Within transition-state theory on ωB97M-V//r²SCAN+rVV10, the reaction O-H* + HfCp(NMe2)3 → O-Hf(NMe2)3* + CpH (HfCp(NMe2)3 = (cyclopentadienyl)tris(dimethylamido)hafnium) on (0001) surface of β-Si<sub>3</sub>N<sub>4</sub> with 6.0 OH and 6.0 NH groups per square nanometre (A = 1.50 nm², P = 10 Pa) (remark: r2SCAN+rVV10 missed its lab check on sticking probabilities; an approximate top, which may be no true saddle; the slab has a lower form; with estimated vibrations) is found to have a log10 of the net rate per site in s⁻¹ at 150 °C, for this reaction in the absence of competing ones of -9.2, a log10 of the net rate per site in s⁻¹ at 250 °C, for this reaction in the absence of competing ones of -8.2, a log10 of the net rate per site in s⁻¹ at 350 °C, for this reaction in the absence of competing ones of -7.6 and a log10 of the net rate per site in s⁻¹ at 450 °C, for this reaction in the absence of competing ones of -7.1. The reaction O-H* + RuCpEt(CO)2 → O-Ru(C5H5)(CO)2* + C2H6 (RuCpEt(CO)2 = dicarbonyl(cyclopentadienyl)(ethyl)ruthenium) at a full inhibitor layer of (dimethylamino)trimethylsilane (bound by SiMe3(NMe2) + H* → SiC3H9* + C2H7N; 0.7 per nm²) on model SiOCH: methylated a-SiO<sub>2</sub>, 2.8 Si-CH<sub>3</sub> nm⁻², 1.4 OH nm⁻² (A = 1.45 nm², P = 10 Pa) was studied in transition-state theory on HSE06-D3(BJ)//r²SCAN+rVV10 (remark: not checked against measurements; a higher saddle may lie on the way; an unconfirmed saddle; one patch of a glass that a learned potential made; the slab may have a lower form; with estimated vibrations), where its log10 of the net rate per site in s⁻¹ at 150 °C, for this reaction in the absence of competing ones equals -28.5, its log10 of the net rate per site in s⁻¹ at 250 °C, for this reaction in the absence of competing ones equals -23.3 and its log10 of the net rate per site in s⁻¹ at 350 °C, for this reaction in the absence of competing ones equals -19.8.